Calculated properties

crystal & space group & case & theory & remark & lowest principal value of the elastic dipole difference, saddle point minus orientation-averaged ground state (positive = expansive) [eV] & middle eigenvalue of ΔP = P_saddle − ⟨P_ground state⟩, with ⟨ ⟩ the average over orientations (positive for lattice expansion) [eV] & largest principal value of the saddle-point elastic dipole tensor relative to the orientationally averaged ground-state dipole tensor (positive for lattice expansion) [eV] \\
\hline
fcc Au & - & C hopping between interstitial positions, path: the lowest for long-range travel & r2SCAN & the same calculation in PBEsol missed its lab check & -3.9 & 0.9 & 0.9 \\
Si2N2O & Cmc21 & Mo migration by the interstitial mechanism, path: the lowest for long-range travel along one line, charge +2 & PBEsol & a rival form or path lies close; the supercell may bias an open shell's anisotropy; not checked against measurements & -4.4 & 1.2 & 2.6 \\
theta-Al2O3 & - & Zr hopping between interstitial positions, path: the lowest for long-range travel along one line, charge +2 & PBEsol & a rival form or path lies close; not checked against measurements & -11.7 & -4.2 & 12.0 \\
rhombohedral AlLaO3 & No. 167 & He hopping between interstitial positions, path: the lowest for long-range travel, charge 0 & r2SCAN & rough, as the host's stress is far from linear; depends on the cell's size; not checked against measurements & -5.0 & -3.7 & 16.0 \\
zinc blende AsGa & - & V_As-mediated Te_As diffusion, path: the lowest for long-range travel, charge -2 & r2SCAN & a rival form or path lies close; this method missed its lab check & -19.6 & 0.5 & 7.0 \\
B3 AlAs & - & In hopping between interstitial positions, path: the lowest for long-range travel, charge +1 & DD-r²SCAN & a rival form or path lies close; not checked against measurements & -4.1 & -2.5 & 5.6 \\
wurtzite BeO & No. 186 & Br hopping between interstitial positions, path: the lowest for long-range travel within one plane, charge +1 & PBEsol & a rival form or path lies close; not checked against measurements & -8.2 & -0.3 & 4.8 \\
BN & F-43m & C migration by the vacancy mechanism, path: the lowest for long-range travel, on N's site, paired with a vacancy of N, charge 0 & r2SCAN & not checked against measurements & -11.5 & 7.6 & 35.4 \\
hcp Co & No. 194 & V_Co-mediated Pd_Co diffusion, path: the lowest for long-range travel & RPBE & a rival form or path lies close; this method missed its lab check & -2.1 & 2.6 & 5.9 \\
rutile GeO2 & P42/mnm & Zr migration by the vacancy mechanism, path: the lowest for long-range travel along one line, on Ge's site, paired with a vacancy of Ge, charge -4 & PBEsol & a rival form or path lies close; not checked against measurements & -10.7 & -2.5 & 22.1 \\
zircon-type HfO4Si & - & Au hopping between interstitial positions, path: the lowest for long-range travel along one line, charge +1 & PBEsol & not checked against measurements & -2.7 & -1.6 & 2.3 \\
rock-salt ZrN & Fm-3m & Sn migration by the vacancy mechanism, path: the lowest for long-range travel, on Zr's site, paired with a vacancy of Zr & RPBE & a rival form or path lies close; not checked against measurements & 8.8 & 13.5 & 27.0 \\
rock-salt TaC & Fm-3m & N migration by the vacancy mechanism, path: the lowest for long-range travel, on C's site, paired with a vacancy of C & r2SCAN & a rival form or path lies close; not checked against measurements & 4.8 & 10.5 & 23.6 \\
3C-GaP & - & Pd hopping between interstitial positions, path: the lowest for long-range travel, charge 0 & r2SCAN & not checked against measurements & -0.1 & 1.8 & 3.1 \\
fcc Ni & - & vacancy-mediated vanadium diffusion on the Ni sublattice, path: the lowest for long-range travel & PBEsol & the same calculation in RPBE missed its lab check & -1.1 & 0.0 & 8.4 \\
hexagonal La2O3 & - & V_La-mediated Ca_La diffusion, path: the lowest for long-range travel within one plane, charge -4 & PBEsol & the pair may not be bound; a rival form or path lies close; not checked against measurements & 0.3 & 5.7 & 16.8 \\